First-principles data

## NaCa2GeO4F (Pnma), ion: H, by: interstitial, directions: 3
HSE06 (on a learned potential's structures, which DFT didn't relax again where its forces were small, with any size correction from that potential's own relaxations, and in HSE06's lattice) results
3D migration barrier of interstitial H (HSE06): 0.937 eV

## LaBiO3 (#161), H in an interstitial position
the study of a defect in DD-RSH-CAM (with r2SCAN's lattice and size correction) results
EC − ED (DD-RSH-CAM): 1.60 eV
acceptor charge transition level (CTL) of the defect above EV in DD-RSH-CAM: 3.71 eV
depth of the deepest CTL from the closest band edge (DD-RSH-CAM functional): 1.60 eV
H⁺ interstitial formation energy for EF at the top of the valence band (DD-RSH-CAM, chemical potential set by H2 gas): -2.21 eV

## SrLaInO4 (#29)
HSE06 results
calculated minimum direct energy gap: 4.31 eV

## apatite-type Ba5Re3O15I
r2SCAN+rVV10 results
ΔHf: -2.6 eV per atom

## MnPd8Te2 (#12)
r2SCAN results
ΔHf: -0.3 eV per atom

## ZnIn2GeN4 (#121), C in an interstitial position
r2SCAN results
remark: may include the filling of a band, with the framework broken
E_bind (single C interstitial): -4.22 eV

## MnNi5 (#65)
revTPSS results
ΔHf: -0.1 eV per atom

## NdVGe3 (#194)
PBEsol results
mean atomic volume: 18 Å³ per atom